Simulation summary

amorphous Sb₀.₁₅Te₀.₈₅ by r²SCAN with HSE06's shift -> calculated Tauc gap 0.709 eV, refractive index at 1550 nm 4.721
amorphous In₀.₁₉Te₀.₈₁ by r²SCAN with HSE06's shift -> calculated Tauc gap 0.841 eV, refractive index at 1550 nm 4.035
amorphous Sn₀.₀₈Ge₀.₂₄Te₀.₆₈ by r²SCAN with HSE06's shift (remark: a learned potential made the glass; this method failed a lab check: Tauc gap, between like materials) -> calculated Tauc gap 0.435 eV
amorphous As29Te71 by r²SCAN with HSE06's shift -> calculated Tauc gap 0.801 eV, refractive index at 1550 nm 4.175
amorphous As₀.₀₈Te₀.₃₆Se₀.₅₆ by r²SCAN with HSE06's shift -> calculated Tauc gap 1.087 eV, refractive index at 1550 nm 3.253
amorphous Sb33Ge17Te50 by r²SCAN with HSE06's shift (remark: a learned potential made the glass; this method failed a lab check: Tauc gap, between like materials) -> calculated Tauc gap 0.578 eV
amorphous Ge₀.₃₈As₀.₂₃Te₀.₃₉ by r²SCAN with HSE06's shift (remark: a learned potential made the glass; this method failed a lab check: Tauc gap, between like materials) -> calculated Tauc gap 0.358 eV
amorphous Sb36Ge17Te47 by r²SCAN with HSE06's shift (remark: a learned potential made the glass; this method failed a lab check: Tauc gap, between like materials) -> calculated Tauc gap 0.499 eV
amorphous Sb₀.₂₄Te₀.₂₆Se₀.₂₂S₀.₂₈ by r²SCAN with HSE06's shift -> calculated Tauc gap 1.132 eV, refractive index at 1550 nm 3.232
amorphous Si₀.₀₅Te₀.₇₇Se₀.₁₈ by r²SCAN with HSE06's shift -> calculated Tauc gap 0.764 eV
amorphous Ge₀.₂₈Te₀.₆₆Se₀.₀₆ by r²SCAN with HSE06's shift (remark: a learned potential made the glass; this method failed a lab check: Tauc gap, between like materials) -> calculated Tauc gap 0.616 eV
amorphous Sb21Se69S10 by r²SCAN with HSE06's shift -> calculated Tauc gap 1.455 eV, refractive index at 1550 nm 2.804